Simulation summary

At the PBEsol level, MnHgSeTe (space group P3m1) (remark: not the ground state) shows an E_form of -0.1 eV atom⁻¹.

At the r2SCAN+rVV10 level, ScGe2InSe5 (space group P3m1, No. 156) shows an E_form of -0.8 eV atom⁻¹.